Relaxed structures from a DFT study of interstitial O near the interface of amorphous La2O3 on amorphous SiO2

They can include metastable forms and reference structures, such as a clean host or a free molecule. Learned potentials proposed many of the starting structures, and made any amorphous part.

A periodic cell (La36O125Si35), relaxed in r2SCAN:
196
Lattice="11 0 0 0 11 0 0 0 26.0342" pbc="T T T"
La 4.86 10.453 0.148
O 4.707 5.772 0.262
O 5.802 8.136 0.29
La 1.297 0.906 0.397
O 0.89 8.169 0.413
O 7.375 10.885 0.619
O 2.679 3.402 0.728
O 9.94 0.48 0.809
La 8.668 3.036 0.803
O 0.09 3.346 0.876
La 10.221 6.442 0.938
O 2.938 10.512 1.111
La 2.72 6.915 1.444
O 5.919 3.134 1.522
O 8.596 4.973 2.184
La 7.267 8.96 2.439
O 5.303 10.532 2.471
O 0.782 6.007 2.609
O 9.528 8.238 2.573
La 6.17 5.279 2.737
O 1.287 1.166 2.844
O 8.517 2.038 2.855
La 2.227 3.729 3.182
O 3.827 5.527 3.156
La 10.078 0.156 3.269
O 2.549 8.257 3.296
La 6.374 1.48 3.394
La 2.942 10.54 3.5
O 6.292 7.465 3.857
La 0.18 7.57 4.222
O 8.026 10.26 4.32
O 6.718 3.898 4.431
La 9.293 4.065 4.418
O 3.381 2.409 4.715
O 0.604 10.018 4.799
O 10.086 1.732 4.976
O 0.78 3.936 5.01
La 4.041 7.412 5.047
O 9.324 6.136 5.484
O 6.24 1.331 5.679
La 1.189 1.689 5.795
O 3.438 9.853 5.794
La 7.711 8.355 5.957
La 5.151 3.429 6.143
O 1.675 7.37 6.116
La 8.447 0.998 6.417
O 3.987 5.513 6.39
O 5.597 8.047 6.825
La 1.692 5.147 6.951
La 1.376 9.523 6.997
O 8.867 3.175 7.413
O 7.506 10.222 7.549
O 10.638 0.31 7.602
La 5.006 10.436 7.555
O 1.576 2.794 7.742
O 9.283 8.038 7.67
O 6.457 4.859 7.992
La 8.88 5.735 7.988
O 5.09 2.001 8.216
O 2.765 10.643 8.483
O 0.058 5.263 8.645
La 4.96 6.506 8.618
O 3.008 5.174 9.01
La 7.076 2.912 9.147
La 9.413 9.863 9.086
La 10.555 2.75 9.154
La 3.181 2.504 9.437
O 4.949 9.073 9.656
O 8.787 1.282 9.932
O 7.412 6.977 10.036
O 8.807 4.322 10.101
O 0.368 8.852 10.359
La 1.383 5.771 10.548
La 2.67 9.694 10.64
O 1.225 3.422 10.748
O 6.322 6.293 10.79
O 2.824 1.006 11.182
O 3.214 7.228 11.267
O 8.54 9.763 11.325
O 6.544 2.637 11.449
La 6.382 8.755 11.404
O 4.06 3.796 11.601
La 8.189 5.258 12.034
La 8.328 1.021 12.152
Si 5.399 3.287 12.377
O 5.894 10.897 12.404
La 10.323 8.741 12.526
O 10.703 6.241 12.6
La 2.055 2.459 12.684
O 10.909 1.476 12.771
La 4.147 6.095 12.911
O 1.611 9.564 12.931
O 6.007 4.595 13.112
O 8.763 3.276 13.231
O 1.902 4.978 13.266
O 8.222 7.552 13.264
O 4.797 2.148 13.43
Si 5.125 0.554 13.641
O 5.706 7.721 13.701
Si 0.534 5.617 13.85
O 9.7 10.582 13.994
O 3.68 10.9 14.023
Si 10.698 0.807 14.236
Si 2.231 10.188 14.258
Si 7.141 7.722 14.46
Si 9.41 3.435 14.686
O 10.627 4.541 14.669
O 1.212 0.374 14.809
O 6.182 0.504 14.886
O 0.944 6.846 14.906
O 10.042 2.007 15.188
O 2.479 8.973 15.325
O 7.332 9.117 15.293
O 3.51 6.435 15.444
O 7.38 6.536 15.576
O 8.225 4.003 15.675
Si 2.197 7.444 15.736
Si 6.742 10.447 15.969
O 5.589 4.782 16.172
Si 7.212 5.106 16.299
Si 4.201 5.462 16.615
O 7.87 0.193 16.864
O 5.472 10.079 16.913
O 3.058 4.362 16.952
O 2.063 7.435 17.353
O 0.955 2.897 17.724
O 7.569 5.124 17.904
O 4.429 6.438 17.887
Si 8.306 1.092 18.119
O 9.911 1.31 18.142
O 7.566 2.535 18.176
Si 2.355 3.561 18.172
Si 3.286 7.469 18.434
Si 5.196 9.865 18.478
O 3.405 2.413 18.601
O 3.904 8.926 18.639
Si 10.746 2.554 18.753
Si 8.111 3.917 18.846
O 9.737 3.822 18.893
O 6.539 9.19 19.123
O 4.853 0.273 19.211
O 1.927 4.538 19.403
O 7.909 0.384 19.513
Si 3.769 1.335 19.748
O 2.761 6.962 19.85
Si 7.593 9.933 20.108
O 2.435 0.552 20.228
O 0.367 2.183 20.214
O 9.017 9.186 20.349
O 7.592 4.051 20.379
Si 2.47 5.542 20.547
O 4.394 2.196 20.977
Si 1.104 1.003 21.054
O 3.846 4.862 21.055
O 0.054 10.79 21.159
O 0.326 8.199 21.29
Si 10.259 9.41 21.392
O 6.758 10.137 21.47
Si 4.384 3.565 21.836
O 1.47 5.907 21.78
Si 7.436 3.819 21.967
Si 1.326 7.451 22.328
O 2.862 8.037 22.34
O 5.86 3.886 22.369
O 1.633 1.531 22.49
O 7.97 2.356 22.466
O 8.15 5.005 22.79
O 9.575 9.448 22.848
Si 6.266 10.081 22.973
O 3.461 3.369 23.157
O 4.733 9.633 23.225
O 6.333 0.556 23.639
Si 3.844 8.313 23.577
Si 2.422 2.219 23.726
O 0.808 7.721 23.831
O 7.168 9.018 23.783
Si 7.534 1.657 23.879
O 4.84 7.106 23.968
O 8.993 7.135 24.042
Si 8.75 8.713 24.001
Si 8.322 5.662 24.261
O 8.769 0.835 24.552
O 1.288 3.012 24.604
O 3.323 1.369 24.762
O 0.926 10.292 24.772
O 6.997 2.742 24.914
O 3.008 8.629 24.943
O 6.884 5.931 25
Si 1.3 8.783 25.028
O 9.234 4.871 25.282
Si 5.58 6.819 25.415
O 9.132 9.316 25.453
La 4.84 3.479 25.651
O 1.323 5.513 25.866
Si 8.798 10.865 25.9
Si 1.301 3.936 26.007

A periodic cell (La36O125Si35, charge -2), relaxed in r2SCAN:
196
Lattice="11 0 0 0 11 0 0 0 26.0342" pbc="T T T"
Si 1.397 3.931 0.078
O 5.613 8.171 0.166
O 0.918 8.292 0.24
La 1.275 0.852 0.419
O 7.362 10.825 0.422
O 9.906 0.465 0.795
La 8.758 3.089 0.843
O 2.76 3.383 0.848
O 0.151 3.271 0.873
La 10.362 6.572 0.965
O 2.97 10.387 0.958
La 2.866 7.333 1.37
O 6.194 3.452 1.508
O 5.352 10.863 2.205
O 8.903 5.027 2.337
La 7.109 9.118 2.431
O 9.364 8.305 2.47
O 1.02 6.408 2.594
O 1.185 0.74 2.778
La 6.5 5.5 2.815
O 8.629 2.16 2.906
O 4.13 5.87 2.862
La 2.624 4.22 3.316
O 3.128 8.52 3.308
La 3.226 10.787 3.334
La 10.024 10.992 3.28
La 6.387 1.675 3.413
O 7.745 10.614 3.943
O 6.341 7.583 4.051
O 3.672 2.297 4.189
La 9.404 3.906 4.428
La 10.788 7.406 4.399
O 6.807 4.134 4.491
O 0.78 4.158 4.83
O 10.334 1.668 4.974
La 3.983 7.283 5.026
O 10.295 9.468 5.244
La 1.538 1.834 5.514
O 3.56 5.019 5.571
O 2.418 10.711 5.614
O 6.48 1.598 5.677
O 9.244 6.109 5.687
O 1.61 7.434 6.029
La 7.536 8.099 6.154
La 8.613 0.791 6.276
La 5.311 3.48 6.282
La 1.543 5.218 6.921
O 5.298 7.949 6.951
La 1.117 9.592 7.073
O 7.492 10.061 7.22
O 1.639 2.787 7.613
O 8.76 2.859 7.597
O 10.431 0.177 7.91
O 6.236 4.707 8.114
La 8.641 5.412 8.1
La 5.18 10.347 8.125
O 5 1.887 8.238
O 8.257 7.659 8.422
O 10.921 5.184 8.616
O 2.771 10 8.582
O 2.957 5.277 8.845
La 10.643 2.57 9.073
La 4.931 6.568 9.093
La 7.066 2.409 9.347
La 8.917 9.897 9.261
La 3.207 2.788 9.39
O 6.813 10.918 9.738
O 4.928 8.826 9.877
O 8.525 4.302 10.204
O 9.165 1.312 10.298
La 1.165 5.94 10.535
O 1.18 3.534 10.716
O 0.413 8.428 10.703
La 2.666 9.612 10.822
O 2.618 1.091 10.912
O 6.152 6.51 11.211
O 3.134 7.08 11.185
O 4.22 3.73 11.518
La 6.391 8.918 11.583
O 8.655 9.721 11.629
O 6.617 2.406 11.704
La 8.015 5.219 12.139
La 8.58 1.047 12.389
O 4.779 10.431 12.449
Si 5.403 3.13 12.467
La 2.014 2.474 12.556
O 10.666 6.109 12.693
La 4.302 6.081 12.806
La 10.362 8.649 12.751
O 0.054 1.424 13.185
O 1.592 9.724 13.169
O 5.967 4.388 13.309
O 1.972 4.938 13.255
O 4.61 2.006 13.395
O 8.887 3.311 13.366
O 8.236 7.493 13.417
Si 4.761 0.4 13.703
Si 0.605 5.522 13.874
O 5.701 7.763 13.889
O 9.594 10.616 14.221
O 6.183 0.272 14.549
O 3.432 0.152 14.607
Si 10.666 0.741 14.607
Si 7.149 7.721 14.586
Si 2.117 10.19 14.599
Si 9.512 3.45 14.826
O 10.809 4.45 14.815
O 1 6.798 14.891
O 0.975 0.092 15.368
O 9.99 2.012 15.449
O 3.576 6.32 15.432
O 2.561 8.856 15.439
O 7.411 9.098 15.446
O 7.36 6.563 15.728
Si 2.265 7.315 15.744
O 8.339 4.085 15.785
Si 6.759 10.495 15.862
O 5.679 4.673 16.245
Si 7.264 5.12 16.397
Si 4.275 5.367 16.6
O 7.827 0.419 16.672
O 3.131 4.269 16.945
O 5.492 10.266 16.859
O 2.105 7.243 17.364
O 0.999 2.842 17.735
O 4.516 6.359 17.863
Si 8.29 1.169 18.015
O 7.626 5.197 17.998
O 9.9 1.312 18.173
O 7.596 2.622 18.184
Si 2.396 3.521 18.17
Si 3.369 7.393 18.381
Si 5.203 9.872 18.386
O 3.939 8.884 18.453
O 3.432 2.386 18.661
Si 10.777 2.539 18.76
O 9.807 3.838 18.893
Si 8.184 3.967 18.884
O 6.535 9.152 19.017
O 4.83 0.201 19.239
O 7.808 0.379 19.33
O 1.96 4.554 19.354
Si 3.793 1.295 19.793
O 2.918 6.937 19.838
Si 7.604 9.93 19.964
O 0.399 2.191 20.226
O 9.068 9.252 20.159
O 2.452 0.537 20.285
O 7.696 4.101 20.418
Si 2.532 5.527 20.509
O 4.46 2.139 21.012
O 3.862 4.787 21.038
Si 1.126 1.023 21.095
O 0.318 8.21 21.126
O 0.068 10.815 21.165
Si 10.26 9.427 21.27
O 6.85 10.128 21.366
O 1.51 5.948 21.705
Si 4.437 3.525 21.85
Si 7.495 3.842 21.992
Si 1.336 7.511 22.183
O 2.842 8.162 22.15
O 5.912 3.897 22.339
O 1.656 1.586 22.515
O 8.043 2.383 22.454
O 9.518 9.407 22.688
O 8.186 5.003 22.852
Si 6.307 10.135 22.853
O 4.745 9.748 23.004
O 3.539 3.353 23.18
Si 3.855 8.43 23.364
O 6.381 0.606 23.517
O 4.888 7.246 23.711
O 0.807 7.798 23.676
O 7.157 9.082 23.73
Si 2.483 2.228 23.767
Si 7.582 1.681 23.86
Si 8.74 8.738 23.912
O 8.954 7.163 23.971
Si 8.284 5.72 24.303
O 8.832 0.852 24.48
O 0.928 10.396 24.6
O 1.405 3.044 24.668
O 3.013 8.73 24.72
O 3.386 1.34 24.762
Si 1.312 8.889 24.846
O 7.021 2.734 24.91
O 6.804 5.997 24.95
Si 5.457 6.889 25.225
O 9.221 9.343 25.321
O 9.17 5.002 25.394
La 4.899 3.592 25.759
Si 8.824 10.861 25.817
O 4.449 5.853 25.924
O 1.366 5.507 25.969
La 4.872 10.563 25.966

A periodic cell (La36O125Si35, charge -1, net moment 1 μB), relaxed in r2SCAN:
196
Lattice="11 0 0 0 11 0 0 0 26.0342" pbc="T T T"
Si 1.353 3.884 0.074
La 4.9 10.41 0.117
O 5.715 8.055 0.253
O 0.972 8.172 0.367
La 1.313 0.862 0.47
O 7.393 10.813 0.567
O 9.961 0.395 0.826
La 8.702 2.961 0.779
O 2.719 3.356 0.846
O 0.104 3.276 0.904
La 10.321 6.425 0.918
O 3.011 10.488 1.122
La 2.823 6.91 1.389
O 6.147 3.214 1.543
O 8.79 4.952 2.171
La 7.268 8.92 2.441
O 9.528 8.261 2.546
O 5.388 10.482 2.452
O 0.9 6.019 2.593
O 8.652 2.011 2.843
La 6.512 5.235 2.845
O 1.279 0.928 2.869
O 4.14 5.634 2.908
La 10.083 0.026 3.336
O 2.783 8.248 3.335
La 2.745 3.681 3.385
La 6.397 1.428 3.49
La 3.078 10.62 3.496
O 4.087 2.002 3.969
O 6.459 7.423 4.026
La 9.758 3.849 4.182
La 0.256 7.568 4.207
O 7.891 10.268 4.3
O 7.055 3.924 4.574
La 4.062 7.114 4.913
O 0.449 9.818 4.888
O 1.063 3.514 4.957
O 10.088 1.611 5.1
O 3.656 4.843 5.58
O 10.079 5.739 5.583
O 6.236 1.3 5.854
O 1.875 7.268 5.95
La 1.143 1.339 6.104
La 7.436 8.601 6.053
O 3.056 10.585 6.102
La 5.447 3.549 6.262
La 8.461 1.115 6.596
La 1.504 5.064 6.766
O 5.278 8.258 6.792
La 1.407 9.209 7.22
O 10.573 0.126 7.644
O 8.69 3.199 7.619
La 5.013 10.741 7.629
La 8.853 5.694 7.684
O 9.012 8.012 7.681
O 7.413 10.325 7.685
O 1.327 2.848 7.827
O 6.362 5.079 7.935
O 5.126 2.167 8.311
O 2.678 0.11 8.359
O 10.954 5.369 8.587
O 3.025 5.22 8.843
La 4.655 6.942 8.941
O 2.409 8.041 8.86
La 9.331 9.871 9.172
La 6.992 3.182 9.339
La 3.104 2.781 9.38
La 10.514 3.037 9.376
O 4.98 9.315 9.721
O 8.84 1.429 10.024
O 8.657 4.644 10.164
La 1.339 6.283 10.281
O 0.142 8.844 10.537
La 2.726 9.779 10.701
O 1.201 3.76 10.789
O 2.546 1.175 10.988
O 6.183 6.634 11.066
O 3.297 7.37 11.345
O 8.422 9.842 11.413
O 4.156 3.785 11.536
O 6.492 2.384 11.573
La 6.267 8.88 11.62
La 8.458 1.143 12.209
La 8.058 5.463 12.151
Si 5.382 3.184 12.422
O 4.813 10.576 12.413
La 1.993 2.638 12.61
O 10.762 6.358 12.601
La 10.303 8.83 12.655
La 4.263 6.093 12.846
O 10.967 1.494 12.957
O 1.612 9.729 13.039
O 8.815 3.401 13.213
O 6.043 4.455 13.168
O 1.992 5.057 13.327
O 4.626 2.116 13.438
O 8.231 7.645 13.384
Si 4.745 0.498 13.702
Si 0.595 5.688 13.821
O 5.713 7.747 13.891
O 9.489 10.732 14.038
Si 10.594 0.839 14.402
O 3.373 0.228 14.526
Si 2.077 10.242 14.479
O 6.13 0.328 14.59
O 10.691 4.591 14.638
Si 7.159 7.782 14.596
Si 9.441 3.538 14.682
O 0.944 6.885 14.935
O 0.891 0.166 15.152
O 9.976 2.108 15.271
O 3.535 6.424 15.448
O 2.491 8.956 15.4
O 7.384 9.154 15.445
O 8.267 4.101 15.681
O 7.438 6.602 15.691
Si 2.22 7.418 15.76
Si 6.723 10.542 15.885
O 5.644 4.799 16.182
Si 7.25 5.157 16.356
Si 4.24 5.463 16.606
O 7.825 0.429 16.68
O 5.473 10.28 16.89
O 3.12 4.343 16.96
O 2.088 7.365 17.383
O 0.99 2.912 17.739
O 4.489 6.435 17.879
Si 8.303 1.173 18.022
O 7.61 5.181 17.956
O 9.912 1.355 18.113
O 7.58 2.614 18.168
Si 2.397 3.568 18.181
Si 3.341 7.46 18.421
Si 5.205 9.912 18.43
O 3.93 8.941 18.531
O 3.428 2.414 18.636
Si 10.77 2.571 18.755
O 9.775 3.851 18.91
Si 8.151 3.961 18.873
O 6.54 9.192 19.05
O 4.853 0.262 19.257
O 7.879 0.378 19.356
O 1.978 4.569 19.395
Si 3.781 1.335 19.785
O 2.878 6.97 19.864
Si 7.614 9.946 20.013
O 0.38 2.19 20.219
O 2.442 0.558 20.256
O 9.055 9.231 20.25
O 7.627 4.061 20.399
Si 2.527 5.557 20.55
O 4.412 2.185 21.015
Si 1.118 1.023 21.083
O 3.865 4.842 21.098
O 0.325 8.211 21.234
O 0.064 10.813 21.17
Si 10.264 9.426 21.339
O 6.833 10.161 21.403
O 1.498 5.941 21.751
Si 4.41 3.549 21.883
Si 7.47 3.805 21.983
Si 1.337 7.488 22.281
O 2.853 8.112 22.26
O 5.897 3.87 22.378
O 1.653 1.552 22.517
O 8.022 2.343 22.46
O 8.193 4.982 22.797
O 9.553 9.434 22.777
Si 6.305 10.095 22.898
O 4.752 9.693 23.084
O 3.505 3.344 23.208
Si 3.875 8.375 23.466
O 6.384 0.552 23.59
O 7.17 9.019 23.734
Si 2.468 2.188 23.779
O 4.911 7.19 23.8
O 0.831 7.749 23.788
Si 7.575 1.644 23.872
Si 8.753 8.696 23.948
O 9.003 7.122 23.982
Si 8.336 5.659 24.262
O 8.809 0.834 24.564
O 1.359 2.966 24.69
O 3.383 1.32 24.785
O 3.058 8.668 24.848
O 0.96 10.314 24.751
O 7.013 2.721 24.898
O 6.885 5.941 24.961
Si 1.349 8.806 24.983
O 9.237 4.884 25.301
Si 5.534 6.796 25.279
O 9.17 9.284 25.39
La 4.879 3.44 25.755
O 1.357 5.455 25.898
Si 8.834 10.816 25.886
O 4.549 5.726 25.97

A periodic cell (La36O125Si35, charge -1, net moment 1 μB), relaxed in r2SCAN:
196
Lattice="11 0 0 0 11 0 0 0 26.0342" pbc="T T T"
Si 1.381 3.892 0.045
La 4.907 10.434 0.082
O 5.716 8.082 0.246
O 0.943 8.206 0.335
La 1.347 0.865 0.474
O 7.416 10.831 0.554
O 9.983 0.422 0.796
La 8.73 2.991 0.754
O 2.744 3.337 0.806
O 0.132 3.294 0.882
La 10.336 6.434 0.894
O 3.011 10.429 1.083
La 2.822 7.043 1.379
O 6.149 3.296 1.487
O 8.814 4.969 2.142
O 5.383 10.566 2.417
O 9.507 8.21 2.519
La 7.271 8.995 2.486
O 0.935 6.083 2.571
La 6.489 5.382 2.711
O 8.629 2.043 2.821
O 1.304 0.928 2.899
O 4.119 5.725 2.89
La 10.077 0.051 3.291
La 2.697 3.844 3.318
La 6.364 1.56 3.382
O 2.728 8.302 3.369
La 3.138 10.628 3.493
O 4.075 2.213 4.019
O 6.373 7.506 4.012
La 9.604 3.904 4.219
La 0.175 7.534 4.217
O 7.935 10.247 4.337
O 7.042 4.16 4.461
O 0.999 3.652 4.893
La 3.99 7.148 4.949
O 0.312 9.796 4.871
O 10.143 1.64 5.029
O 3.534 4.94 5.557
O 9.981 5.79 5.623
O 6.451 1.538 5.653
La 1.257 1.526 5.837
O 2.969 10.698 5.959
La 5.376 3.584 6.095
O 1.782 7.325 6.078
La 7.352 8.513 6.107
La 8.494 0.962 6.471
La 1.432 5.095 6.81
O 5.213 8.121 6.857
La 1.305 9.415 7.047
O 8.695 3.043 7.586
O 7.32 10.297 7.628
O 10.549 0.02 7.712
O 1.399 2.738 7.795
La 8.74 5.54 7.789
La 4.845 10.588 7.789
O 4.774 2.229 7.856
O 8.725 7.861 7.863
O 6.275 4.941 8.043
O 10.878 5.228 8.629
O 2.743 9.966 8.689
O 2.872 5.369 8.853
La 4.811 6.73 9.022
La 6.884 2.819 9.248
La 9.252 9.754 9.189
La 10.485 2.834 9.28
La 3.134 2.8 9.448
O 5.093 1.131 9.669
O 5.147 9.022 9.794
O 8.793 1.309 10.06
O 8.547 4.423 10.114
La 1.142 6.075 10.454
O 0.005 8.482 10.521
O 1.09 3.692 10.809
La 2.898 9.861 10.896
O 2.418 1.186 11.039
O 6.095 6.503 11.118
O 3.143 7.286 11.136
O 8.462 9.801 11.463
O 4.121 3.807 11.56
O 6.615 2.648 11.657
La 6.354 8.796 11.659
La 7.955 5.241 12.091
La 8.446 1.117 12.253
O 4.885 10.541 12.421
Si 5.352 3.236 12.467
La 1.917 2.607 12.652
O 10.639 6.233 12.688
La 10.25 8.714 12.665
La 4.187 6.128 12.792
O 10.92 1.438 13.014
O 1.552 9.657 13.081
O 8.839 3.348 13.286
O 5.889 4.501 13.318
O 1.939 5.07 13.273
O 4.627 2.072 13.393
O 8.144 7.539 13.352
Si 4.756 0.471 13.705
Si 0.55 5.622 13.877
O 5.639 7.731 13.899
O 9.466 10.658 14.082
O 3.355 0.175 14.476
Si 10.561 0.767 14.456
Si 2.049 10.192 14.501
O 6.122 0.328 14.618
Si 7.099 7.718 14.582
O 10.758 4.471 14.73
Si 9.454 3.477 14.755
O 0.919 6.839 14.961
O 0.884 0.122 15.193
O 9.941 2.028 15.339
O 3.514 6.373 15.448
O 2.492 8.908 15.411
O 7.358 9.111 15.399
O 8.278 4.083 15.722
O 7.373 6.568 15.706
Si 2.208 7.371 15.774
Si 6.713 10.49 15.886
O 5.629 4.728 16.231
Si 7.226 5.121 16.375
Si 4.225 5.415 16.608
O 7.806 0.359 16.714
O 5.447 10.214 16.867
O 3.088 4.311 16.959
O 2.073 7.328 17.394
O 0.974 2.868 17.743
O 4.472 6.397 17.876
Si 8.285 1.136 18.038
O 7.602 5.162 17.971
O 9.896 1.309 18.137
O 7.572 2.584 18.165
Si 2.376 3.534 18.184
Si 3.332 7.423 18.425
Si 5.195 9.872 18.416
O 3.923 8.902 18.544
O 3.42 2.388 18.631
Si 10.756 2.531 18.763
O 9.766 3.814 18.912
Si 8.143 3.933 18.873
O 6.543 9.165 19.023
O 4.849 0.231 19.23
O 7.854 0.365 19.386
O 1.957 4.534 19.4
Si 3.782 1.304 19.771
O 2.867 6.935 19.867
Si 7.606 9.912 20.003
O 2.444 0.528 20.248
O 0.376 2.16 20.224
O 9.054 9.206 20.221
O 7.616 4.048 20.395
Si 2.516 5.522 20.552
O 4.425 2.15 20.998
Si 1.121 0.99 21.078
O 3.862 4.806 21.081
O 0.317 8.178 21.212
O 0.071 10.777 21.156
Si 10.259 9.397 21.316
O 6.816 10.085 21.392
O 1.501 5.918 21.761
Si 4.412 3.515 21.864
Si 7.466 3.804 21.977
O 2.852 8.1 22.246
Si 1.335 7.475 22.267
O 8.042 2.353 22.45
O 5.892 3.845 22.375
O 1.659 1.519 22.509
O 9.534 9.419 22.747
O 8.165 5 22.785
Si 6.301 10.084 22.891
O 4.745 9.694 23.089
O 3.506 3.315 23.188
O 6.392 0.557 23.543
Si 3.869 8.37 23.457
Si 2.469 2.164 23.767
O 4.911 7.191 23.797
O 0.817 7.768 23.764
O 7.166 9.031 23.756
Si 7.585 1.641 23.851
Si 8.751 8.704 23.942
O 8.992 7.129 23.981
Si 8.325 5.667 24.252
O 8.82 0.828 24.532
O 1.367 2.963 24.666
O 0.971 10.345 24.721
O 3.388 1.303 24.776
O 3.043 8.661 24.831
O 7.021 2.71 24.883
O 6.878 5.943 24.969
Si 1.337 8.832 24.952
O 9.241 4.886 25.272
Si 5.533 6.818 25.282
O 9.195 9.299 25.372
La 4.888 3.485 25.697
O 1.4 5.466 25.887
Si 8.852 10.83 25.864
O 4.552 5.761 25.996

A periodic cell (La36O125Si35), relaxed in r2SCAN:
196
Lattice="11 0 0 0 11 0 0 0 26.0342" pbc="T T T"
Si 1.359 3.895 0.05
La 4.908 10.422 0.113
O 5.732 8.069 0.278
O 0.973 8.196 0.364
La 1.335 0.878 0.465
O 7.412 10.816 0.586
La 8.722 2.977 0.74
O 9.979 0.416 0.814
O 2.729 3.364 0.814
O 0.117 3.299 0.901
La 10.33 6.447 0.867
O 3.024 10.5 1.141
La 2.826 6.952 1.371
O 6.109 3.228 1.526
O 8.785 4.986 2.133
O 9.54 8.338 2.548
La 7.268 8.95 2.463
O 5.393 10.509 2.467
O 0.897 6.078 2.56
O 8.641 2.036 2.815
La 6.484 5.284 2.75
O 1.307 0.976 2.897
O 4.124 5.661 2.912
La 10.078 0.044 3.294
La 2.739 3.702 3.325
O 2.791 8.272 3.341
La 6.387 1.479 3.439
La 3.088 10.629 3.504
O 4.066 2.041 4.024
O 6.433 7.456 4.045
La 9.693 3.887 4.143
La 0.249 7.615 4.156
O 7.923 10.283 4.348
O 7.027 4.005 4.506
O 0.532 9.885 4.84
O 1.014 3.575 4.859
La 4.052 7.107 4.907
O 10.079 1.628 5.06
O 3.607 4.858 5.571
O 10.069 5.775 5.572
O 6.309 1.386 5.797
La 1.176 1.409 5.921
O 1.842 7.314 5.941
La 7.368 8.626 6.079
La 5.433 3.546 6.179
O 3.024 10.719 6.362
La 8.465 1.063 6.541
La 1.431 5.105 6.666
O 5.231 8.273 6.842
La 1.406 9.27 7.154
O 8.742 3.168 7.577
O 10.651 0.083 7.652
O 1.41 2.857 7.731
La 8.824 5.689 7.655
O 8.933 8.013 7.717
O 7.342 10.364 7.735
La 4.952 10.75 7.809
O 6.355 5.04 7.942
O 5.132 2.176 8.267
O 10.927 5.337 8.542
O 2.971 5.338 8.781
La 4.674 6.972 8.938
O 2.451 8.21 8.888
La 9.343 9.861 9.181
O 2.788 0.507 9.337
La 3.183 3.043 9.264
La 10.564 2.974 9.252
La 7.044 3.125 9.276
O 5.021 9.246 9.793
O 8.935 1.39 10.004
O 8.658 4.6 10.143
La 1.241 6.322 10.234
O 0.122 8.707 10.598
O 2.475 1.071 10.678
O 1.242 3.757 10.728
La 2.733 9.569 10.858
O 6.163 6.629 11.117
O 3.211 7.243 11.379
O 8.454 9.838 11.431
O 6.513 2.312 11.524
O 4.179 3.736 11.488
La 6.319 8.866 11.683
La 8.079 5.419 12.128
La 8.533 1.156 12.193
Si 5.408 3.117 12.372
O 4.724 10.493 12.446
La 2.027 2.683 12.52
O 10.793 6.289 12.586
La 10.289 8.782 12.716
La 4.297 6.041 12.872
O 0.104 1.537 13.032
O 6.058 4.384 13.128
O 1.57 9.745 13.102
O 8.845 3.383 13.217
O 4.606 2.057 13.361
O 1.973 4.919 13.396
O 8.226 7.599 13.389
Si 4.715 0.452 13.715
Si 0.594 5.639 13.84
O 5.715 7.711 13.91
O 9.536 10.772 13.993
Si 10.637 0.857 14.443
Si 2.058 10.243 14.545
O 3.342 0.247 14.557
O 6.105 0.293 14.582
Si 7.163 7.749 14.614
Si 9.427 3.533 14.707
O 10.64 4.625 14.697
O 0.972 6.883 14.889
O 0.872 0.136 15.245
O 9.976 2.11 15.292
O 3.535 6.405 15.44
O 2.511 8.944 15.42
O 7.405 9.148 15.413
O 8.219 4.067 15.673
O 7.443 6.586 15.717
Si 2.228 7.402 15.759
Si 6.72 10.519 15.882
O 5.628 4.79 16.169
Si 7.231 5.136 16.369
Si 4.227 5.447 16.613
O 7.817 0.424 16.659
O 5.481 10.23 16.886
O 3.104 4.335 16.963
O 2.079 7.334 17.376
O 0.973 2.908 17.736
O 4.48 6.425 17.879
Si 8.294 1.153 18.014
O 7.59 5.155 17.963
O 9.902 1.341 18.103
O 7.564 2.588 18.175
Si 2.381 3.556 18.184
Si 3.327 7.445 18.422
Si 5.196 9.887 18.433
O 3.91 8.929 18.524
O 3.415 2.4 18.627
Si 10.757 2.557 18.753
O 9.756 3.83 18.917
Si 8.133 3.936 18.882
O 6.52 9.16 19.069
O 4.849 0.25 19.238
O 7.875 0.338 19.334
O 1.97 4.553 19.405
Si 3.777 1.321 19.774
O 2.863 6.959 19.865
Si 7.607 9.918 20.014
O 0.375 2.174 20.211
O 2.442 0.543 20.253
O 9.046 9.2 20.256
O 7.6 4.048 20.402
Si 2.522 5.543 20.555
O 4.413 2.174 21.001
Si 1.113 1.005 21.072
O 3.87 4.835 21.091
O 0.33 8.197 21.237
O 0.06 10.794 21.151
Si 10.264 9.409 21.333
O 6.838 10.162 21.408
O 1.505 5.93 21.767
Si 4.404 3.536 21.871
Si 7.456 3.802 21.986
Si 1.343 7.48 22.285
O 2.865 8.097 22.271
O 5.885 3.849 22.397
O 1.643 1.532 22.511
O 8.026 2.347 22.463
O 8.167 4.994 22.791
O 9.562 9.434 22.777
Si 6.31 10.093 22.901
O 4.759 9.688 23.097
O 3.49 3.334 23.193
Si 3.884 8.369 23.477
O 6.384 0.551 23.597
O 7.179 9.023 23.744
Si 2.455 2.177 23.764
O 4.92 7.188 23.829
O 0.837 7.761 23.791
Si 7.579 1.641 23.869
Si 8.762 8.701 23.948
O 9.014 7.125 23.99
Si 8.341 5.663 24.253
O 8.812 0.833 24.565
O 1.35 2.963 24.677
O 3.375 1.321 24.781
O 0.977 10.335 24.753
O 7.023 2.72 24.899
O 3.065 8.672 24.859
O 6.906 5.949 24.989
Si 1.356 8.824 24.976
O 9.259 4.878 25.272
Si 5.555 6.808 25.303
O 9.184 9.289 25.392
La 4.88 3.453 25.695
O 1.369 5.468 25.88
Si 8.846 10.819 25.887
O 4.584 5.737 26.017
